Calculated properties

According to an optimally tuned hybrid with spin-orbit coupling, tetragonal silver orthovanadate [I-42m] has a calculated energy band gap of 2.96 eV.